Calculations on the (11-20) surface of Pt3NiAl5 intermetallic (No. 156) (8.3 Å film) with HSE06 yield a computed bandgap energy of 0.00 eV.
With PBEsol, we obtain for a hafnium dopant on a nickel site (Hf_{Ni}) in wolframite-type NiMoO4 (No. 13) (1 in 4) (remark: not the ground state) a substitutional energy of -6.70 eV.
With LAK, we obtain for a neutral Ru-on-Zr antisite in ScZrRu2 (Fm-3m) (32-atom cell) (remark: doubtful: the average over energy may be far from the value at the Fermi level itself, and can even change the other way) an electronic DOS in a window of about ±0.4 eV centered on the Fermi energy of 0.461 states/eV per atom.
With r2SCAN, we obtain for neutral hydrogen at an interstitial site (H_{i}) in AgGeTaO5 (No. 15) (32-atom cell, from the pure elements) a defect formation energy of 1.54 eV.
With r2SCAN, we obtain for MgCdTe2 (R3m) an average volume per atom of 34.5 Å³ per atom.
With r2SCAN+rVV10, we obtain for a selenium dopant on a chlorine site (Se_{Cl}) (2-fold site) in H4CdCN2OCl2 (No. 2) (1 in 8) a M_tot per cell of 1 μ_B and a highest spin moment of any atom of 0.476 μ_B.
When SrAl4O7 (C2/c) is measured, the optical gap is 5.11 eV (powder, doped with 15% Dy3+, combustion synthesis, UV absorption). Calculations on V substituting for Sr in SrAl4O7 (C2/c) (1 in 4) with PBEsol0 yield a computed largest gap near EF of 4.159 eV, a computed energy separation between the highest filled and lowest empty states of 4.159 eV, a M_tot per cell of 3 μ_B and a highest spin moment of any atom of 2.506 μ_B.
With MACE-MPA-0 (machine-learned potential), we obtain for Cd substituting for Ag in NiAgCu2In2 (P3m1) (1 in 6) a substitutional energy of 0.09 eV.
Calculations on the (001) surface of BaAgF5 (barium silver fluoride) (No. 2) (7.6 Å film) with AM05 yield an electron affinity χ of 6.81 eV.
With HSE06, we obtain for the (11-20) surface of BiInF6 (bismuth indium fluoride) (No. 148) (11.7 Å film) a computed bandgap energy of 5.69 eV.
With r2SCAN, we obtain for PdPtSn4 intermetallic (No. 123) an average volume per atom of 22.8 Å³ per atom.
Calculations on the (100) surface of CaMg2Zn9 intermetallic (No. 12) (12.7 Å film) with r2SCAN yield a mean distance to the closest neighbouring atom of 2.651 angstrom, a film thickness measured between the outermost atomic centers of 11.52 angstrom and a minimum distance between any two atoms of 2.463 angstrom.
Calculations on the (100) surface of Hg2ZnSTe2 (No. 119) (6.5 Å film) with mBEEF yield an ionization potential (IP) of 5.34 eV.
With MACE-MPA-0 (machine-learned potential), we obtain for a lead dopant on an indium site (Pb_{In}) (site 3 of 3) in Sc4In3N7 (scandium indium nitride) (No. 44) (1 in 6) a substitutional energy of 2.03 eV.
With PBEsol, we obtain for a (110) film of MgZrZn2 intermetallic (about 9 Å thick, with Li for the outermost Mg) a mean distance to the closest neighbouring atom of 2.758 angstrom, a thickness between the outermost atoms of 7.061 angstrom and a minimum distance d_min from a substitution site to any atom in the rest of the slab of 2.836 angstrom.
With HSE06, we obtain for the (11-20) surface of MgTi2C (magnesium titanium carbide) (No. 160) (7.7 Å film) an E_vac − EF of 3.40 eV.
Calculations on a nickel dopant on an iron site (Ni_{Fe}) in Rb3FeO3 (rubidium iron oxide) (No. 12) (1 in 4) with r2SCAN+rVV10 (remark: doubtful: it includes the strain energy of another functional's geometry) yield a substitutional energy of 1.94 eV.
With r2SCAN, we obtain for the (110) surface of Au2AgZn intermetallic (No. 123) (6.3 Å film) a computed bandgap energy of 0.00 eV.
Calculations on a sheet of Cu2CrS4 (copper chromium sulfide) (No. 121) (3 layers) with r2SCAN+rVV10 yield an electron affinity χ of 5.19 eV.
With optB88-vdW, we obtain for the (010) surface of Cd2Hg2ZnS5 (Cm) (6.1 Å film) an electron affinity χ of 4.39 eV.
Calculations on Hf3Zr3RuS (hafnium zirconium ruthenium sulfide) (No. 1) with PBEsol yield an average volume per atom of 19.9 Å³ per atom.
Calculations on Cs2RbScF6 (cesium rubidium scandium fluoride) (No. 225) with MS0 yield a ΔEf of -3.39 eV/atom.
With PBEsol, we obtain for BaSr2Au3O6 (barium strontium gold oxide) (No. 12) an electronic DOS in a window of about ±0.4 eV centered on the Fermi energy of 1.084 states/eV per atom, a frequency of the highest optical mode at Γ in the computed cell of 675.0 cm-1 and a mixing enthalpy with respect to R-3m BaAuO2 and R-3m SrAuO2 of 1.800 meV per atom.
Calculations on WHg2TlF6 (tungsten mercury thallium fluoride) (No. 71) with HSE06 yield an electronic DOS in a window of about ±0.2 eV centered on the Fermi energy of 0.553 states/eV per atom.